* Pt3In4 [R-3m], Mg substituting for In (7-fold site), 1 in 16: HSE substitutional energy -0.3 eV
* CdZnGeO4 [Imma], Hg substituting for Zn, 1 in 4: r²SCAN substitutional energy 3.2 eV
* orthorhombic ordered Hf$_{0.25}$Zr$_{0.75}$Bi [Pmmn], Hf-site Ta, 1 out of 4: r²SCAN (remark: doubtful: it includes the strain energy of another functional's geometry) substitutional energy 1.2 eV
* orthorhombic AgPdBaSb$_{2}$ [Cmme], Sb-site Bi (4-fold site), 1 out of 12: mBEEF (remark: doubtful: it includes the strain energy of another functional's geometry) substitutional energy 0.4 eV